Computed values

PBE gives HfZrO4 (hafnium zirconate) in Pmmn a mean atomic volume of 11.4 A^3/atom.